Within r2SCAN, Ti4CrC5 (I4/m) is found to have a bulk modulus of 257 GPa.